Computed values

At the BEEF-vdW level, tetragonal Mg$_2$CdHf (No. 123) shows an electronic density of states near the Fermi level (within about 0.2 eV) of 0.749 states/eV per atom and a ⟨v$_F$⟩ of 4.213 10⁵ m/s.

According to TPSS, tetragonal BiTi$_2$Ta$_2$Sb (No. 107) has an electronic density of states near the Fermi level (within about 0.2 eV) of 0.616 states/eV per atom.

According to r2SCAN+SOC, tetragonal Lu$_2$PBi (No. 129) has an electronic density of states near the Fermi level (within about 0.2 eV) of 0.150 states/eV per atom.

At the optB88-vdW level, orthorhombic HfTi$_3$C$_4$ (No. 65) (-3% biaxial strain in the (001) plane) shows an electronic density of states near the Fermi level (within about 0.2 eV) of 0.147 states/eV per atom.

At the r²SCAN level, Sc4RhNi2Ga (R-3m) (on the lattice of Sc4RhPd2Ga) shows an electronic density of states near the Fermi level (within about 0.2 eV) of 0.596 states/eV per atom.

According to TASK, hexagonal AuZr$_4$AsO$_2$ (No. 187) has an electronic density of states near the Fermi level (within about 0.2 eV) of 0.424 states/eV per atom.

At the PBEsol level, hexagonal Pd$_3$Zn (No. 194) (on the lattice of MnPd3) shows an electronic density of states near the Fermi level (within about 0.2 eV) of 1.089 states/eV per atom.

At the SCAN level, orthorhombic AlWO$_4$ (No. 65) shows an electronic density of states near the Fermi level (within about 0.2 eV) of 0.145 states/eV per atom.

According to r²SCAN, trigonal Ga$_2$PdPt$_3$Y$_2$ (No. 156) has an electronic density of states near the Fermi level (within about 0.2 eV) of 0.489 states/eV per atom.

According to PBEsol+SOC, hexagonal PdNaSb (No. 194) (remark: doubtful) has an electronic density of states near the Fermi level (within about 0.2 eV) of 0.480 states/eV per atom.

According to r²SCAN, hexagonal Os$_6$BSi$_2$ (No. 189) (on the lattice of Fe6BSi2) has an electronic density of states near the Fermi level (within about 0.2 eV) of 0.592 states/eV per atom, a c$_{11}$ of 781.6 GPa, a c$_{12}$ of 694.8 GPa, a c$_{13}$ of 781.8 GPa, a c$_{33}$ of 344.6 GPa and a c$_{44}$ of 350.2 GPa.

According to r²SCAN, CoNi3GeSi3 (Pm) (on the lattice of CoPt3GeSi3) has an electronic density of states near the Fermi level (within about 0.2 eV) of 0.386 states/eV per atom.

At the PBEsol level, tetragonal Hf$_2$LaMg$_3$ (No. 123) (remark: doubtful) shows an electronic density of states near the Fermi level (within about 0.2 eV) of 1.047 states/eV per atom.

According to WC, cubic bismuth monotelluride (No. 225) (-1.5% biaxial strain in the (001) plane) has an electronic density of states near the Fermi level (within about 0.2 eV) of 0.736 states/eV per atom, a ⟨v$_F$⟩ of 12.27 10⁵ m/s, a strain energy per atom of 7.526 meV per atom and an average in-plane stress (σ$_{xx}$ + σ$_{yy}$)/2 (tensile > 0) of -2.313 GPa.

At the PBEsol level, rhombohedral IrCo$_3$TaW (No. 160) shows an electronic density of states near the Fermi level (within about 0.2 eV) of 1.268 states/eV per atom.

At the optB88-vdW level, Nb3Ru4Sn (R-3m) (remark: doubtful: the average over energy may be far from the value at the Fermi level itself, and can even change the other way) shows an electronic density of states near the Fermi level (within about 0.2 eV) of 1.209 states/eV per atom.

According to mBEEF, hexagonal AlTaNb (No. 194) has an electronic density of states near the Fermi level (within about 0.2 eV) of 0.654 states/eV per atom.

According to LDA, Ca2CoBiO6 (C2/m) has an electronic density of states near the Fermi level (within about 0.2 eV) of 0.493 states/eV per atom.

According to r²SCAN, gamma-TiAl (P4/mmm) (-1% uniaxial strain along [001]) has an electronic density of states near the Fermi level (within about 0.2 eV) of 0.794 states/eV per atom, a ⟨v$_F$⟩ of 4.078 10⁵ m/s, a strain energy per atom of 0.725 meV per atom and a σ (uniaxial, tension positive) of -1.482 GPa.

According to TPSS, hexagonal Zn$_4$AuHf (No. 191) (-0.8% uniaxial strain along [0001]) has an electronic density of states near the Fermi level (within about 0.2 eV) of 0.352 states/eV per atom.

At the rev-vdW-DF2 level, orthorhombic SnHgS$_2$ (No. 38) (on the lattice of PbSnS2) shows an electronic density of states near the Fermi level (within about 0.2 eV) of 0.353 states/eV per atom and a ⟨v$_F$⟩ of 3.495 10⁵ m/s.

According to PBEsol, tetragonal Al$_2$Hg$_5$ (No. 139) (at 2.5 GPa) has an electronic density of states near the Fermi level (within about 0.2 eV) of 0.366 states/eV per atom.

At the HSE06 level, Mn4Pd5 (I4/mmm) (remark: not the ground state) shows an electronic density of states near the Fermi level (within about 0.2 eV) of 0.271 states/eV per atom, a spin polarization near E$_F$ of -14.22 % and a max. atomic spin moment m$_s$ of 4.373 μ_B.

At the revTPSS level, tetragonal Pd$_4$MgSr$_2$Sb$_3$ (No. 115) shows an electronic density of states near the Fermi level (within about 0.2 eV) of 0.414 states/eV per atom.